| Crystal | Symmetry | Theory | Wavelength (dip in reflectance) [nm] | Reflectance (dip in reflectance) [%] |
|---|---|---|---|---|
| BaIr2GaGe | P4/nmm | r2SCAN meta-GGA | 520 | 47 |
| intermetallic Ag3Zn2Ga4 | P3m1, trigonal | r2SCAN meta-GGA | 400 | 77 |
| intermetallic Sn3Bi | Immm, orthorhombic | r2SCAN+rVV10 | 560 | 82 |
| intermetallic YAl6 | P4/nbm, tetragonal | r2SCAN meta-GGA | 630 | 63 |
| Nb12Al3Sb | Pmmm | r2SCAN meta-GGA | 480 | 54 |
| hafnium niobium carbide HfNb2C3 | Immm, orthorhombic | r2SCAN meta-GGA | 500 | 30 |
| Ba2ZnGa3 | Fmmm | r2SCAN meta-GGA | 520 | 29 |
| hafnium zirconium nitride Hf4ZrN6 | Cmcm, orthorhombic | r2SCAN meta-GGA | 560 | 16 |
| Ba3Zr2S6 | R-3c | r2SCAN+rVV10 | 700 | 11 |
| calcium iridium silicide Ca2Ir2Si | C2/c, monoclinic | r2SCAN meta-GGA | 610 | 40 |
| intermetallic Mg2TiGa | P4/mmm, tetragonal | r2SCAN meta-GGA | 390 | 43 |
| Pd2ZnIn2 | P-3m1 | r2SCAN meta-GGA | 670 | 45 |
| intermetallic Mg2TiZn3 | P4/mmm, tetragonal | r2SCAN meta-GGA | 470 | 56 |
| Pt2AuGa4 | C2/m | r2SCAN meta-GGA | 440 | 46 |
| Ba2SrCaPt | P4/mmm | r2SCAN meta-GGA | 460 | 27 |
| intermetallic ZrTa2Ir9 | P4/mmm, tetragonal | r2SCAN meta-GGA | 700 | 47 |
| intermetallic V5Cr4Pd | P4/mmm, tetragonal | r2SCAN meta-GGA | 660 | 50 |
| barium palladium oxide Ba2PdO4 | I4/mmm, tetragonal | r2SCAN meta-GGA | 500 | 13 |
| CoRhPd2As2 | P-4m2 | r2SCAN meta-GGA | 440 | 44 |
| Y2GeSi | Pmc21 | r2SCAN meta-GGA | 620 | 40 |
| intermetallic Sr2AgBi2 | C2/m, monoclinic | r2SCAN+rVV10 | 470 | 37 |
| intermetallic NbPd2Ag | P4/mmm, tetragonal | r2SCAN meta-GGA | 470 | 48 |
| lanthanum iridium palladium germanide La3Ir2Pd2Ge4 | Immm, orthorhombic | r2SCAN meta-GGA | 550 | 39 |
| SrCa2Ge4 | Immm | r2SCAN meta-GGA | 720 | 23 |